Computed values

According to r²SCAN, NaPN2 (R-3m) has a shear modulus of 130.9 GPa and a tensile modulus of 315 GPa.
According to r²SCAN, HgLu3N (Pm-3m) has a shear modulus of 85.8 GPa and a tensile modulus of 204 GPa.
At the r²SCAN level, K2Li4O3 (P4/nmm) shows a shear modulus of 33 GPa and a tensile modulus of 79 GPa.
According to r²SCAN+rVV10, Ag2Hg3S4 (Pban) has a shear modulus of 7 GPa and a tensile modulus of 19 GPa.
According to r²SCAN, O2PtRb2 (Immm) (without spin polarization) has a shear modulus of 17 GPa and a tensile modulus of 46 GPa.
According to r²SCAN, Ag2HgS2 (P21/c) has a shear modulus of 7 GPa and a tensile modulus of 21 GPa.
According to r²SCAN, B4ErPd (I4/mmm) has a shear modulus of 113 GPa and a tensile modulus of 284 GPa.
According to r²SCAN, AuInTb (P6_3/mmc) (without spin polarization) has a shear modulus of 37.7 GPa and a tensile modulus of 98.6 GPa.
According to r²SCAN, GePd6Sn2 (P-62m) (without spin polarization) has a shear modulus of 41 GPa and a tensile modulus of 112 GPa.
At the GGA-PBE level, NbRe (Pm-3m) shows a shear modulus of 132.1 GPa and a tensile modulus of 340 GPa.
At the r²SCAN level, YPdIn (P-62m) shows a shear modulus of 28 GPa and a tensile modulus of 76 GPa.
According to r²SCAN, Be4CoNi (P4/mmm) has a shear modulus of 132 GPa and a tensile modulus of 317 GPa.
At the r²SCAN level, NbU2 (P6/mmm) shows a shear modulus of 114.4 GPa and a tensile modulus of 274 GPa.
According to r²SCAN, BaSiO3 (P212121) has a shear modulus of 31.4 GPa and a tensile modulus of 80 GPa.
According to r²SCAN, N2NiTa2 (I4/mmm) has a shear modulus of 146 GPa and a tensile modulus of 377 GPa.
At the r²SCAN level, Cu2MgSc2 (C2/m) (without spin polarization) shows a shear modulus of 20 GPa and a tensile modulus of 55 GPa.